Simulation summary

* Pb2HfRuO6 [Fm-3m, No. 225], +0.75% uniaxial deformation along [110]: DFT (PBEsol) calculated band gap 0.00 eV
* wurtzite aluminum arsenide, +1.5% [1-100] uniaxial strain, lateral dimensions fixed: GW (G0W0@PBEsol) calculated band gap 2.21 eV; vs observed: unstrained AlAs (zincblende, F-43m): band gap 2.15 eV (300 K, indirect)
* Pb2TiSnO6 [P4/mmm, No. 123]: DFT-LDA calculated band gap 2.35 eV
* InGaS2, sheet: DFT (PBE) calculated band gap 1.79 eV